PBEsol predicts that Hf2NbC3 (C2/m) has a volume of 11.8 Å³/atom.

SCAN predicts that TaWMoRh (P4mm) has a volume of 15.5 Å³/atom.

r2SCAN gives TiSiO4 (I41/a) a volume of 8.9 Å³/atom.

PBEsol predicts that Y2AgSn (Fm-3m) has a θ_D from elastic constants of 226.8 K.

PET-OMat-S (machine-learned potential) predicts that BaCaZnSe3 (Cmcm) has a volume of 28.3 Å³/atom.

vdW-DF3-opt2 gives Ti2ZrRh (P4/mmm) (remark: without LO-TO splitting) a highest optical phonon frequency at Γ of 248 cm⁻¹.

r2SCAN predicts that LaCuSe2 (R-3m) has a lowest zone-centre optic mode frequency (negative when imaginary) of 57.96 cm⁻¹.

r2SCAN gives ordered ZnS0.25Se0.5Te0.25 (P3m1) a m_e* of 0.15 m0.

r2SCAN predicts that Ru4Zn2AlGe (P4/mmm) has a resistivity ρ at 300 K of 13.8 μΩ cm.

HISS+SOC gives Sr2CaIn3Bi6 (C2/m) a calculated energy band gap of 0.00 eV.

LAK predicts that YScAlN3 (P3m1) (uniaxial strain ∥ [0001]: -2%) has a direction-averaged hole mass m_h (harmonic mean) of 0.449 m0, an elastic strain energy of 5.967 meV atom⁻¹ and a uniaxial stress (tension positive) of -8.159 GPa.

r2SCAN predicts that TaPt2 (Immm) (under 6 GPa pressure) has a lattice parameter a of 2.810 angstrom, a cell length b of 3.900 angstrom, a unit cell dimension c of 8.470 angstrom, a calculated density of 20.43 g/cm^3, an average nearest-neighbor distance of 2.775 angstrom and a distance from tantalum to the closest atom in its first coordination shell of 2.775 angstrom.

PET-OMAD-S (machine-learned potential) gives CdIn2SiO6 (R3) ((0001) in-plane biaxial strain of +2.25%, no out-of-plane cell relaxation) an elastic strain energy of 15.80 meV atom⁻¹ and an average in-plane normal stress (+ tensile, − compressive) of 9.302 GPa.

PBEsol predicts that Fe4ZnGa3Al4 (Imm2) has an excess enthalpy over a mechanical mixture of I4mm FeGaAl and I4mm FeZnAl of 5.950 meV atom⁻¹.

PBEsol gives InGaSSe2 (Cc) a lattice parameter a of 10.25 angstrom, a cell length b of 10.07 angstrom, a unit cell dimension c of 7.468 angstrom, a calculated density of 4.149 g/cm^3, an average nearest-neighbor distance of 2.349 angstrom and a lattice angle β of the conventional cell of 128.9 degrees.

r2SCAN predicts that HgYAuGa (F-43m) has a calculated density of 11.17 g/cm^3, an average nearest-neighbor distance of 2.994 angstrom, a lattice parameter a of 6.915 angstrom and an average nearest-neighbor distance at the 8-coordinate Hg site of 2.994 angstrom.